Computed values

trigonal TiSiC2 [P3m1, no. 156], Bi replacing Si (site 4 of 4), 1 in 12
functional: r²SCAN
substitution energy: 3.87 eV

CaIn2 [P63/mmc], Sr substituting for Ca, 1 in 12
functional: GGA-PBE
substitution energy: -0.04 eV